Simulation summary

With GGA-PBE, we obtain for the (001) rock salt ZrN surface in Fm-3m (t_film = 13.8 Å) a surface energy per unit area of 1.35 J/m^2.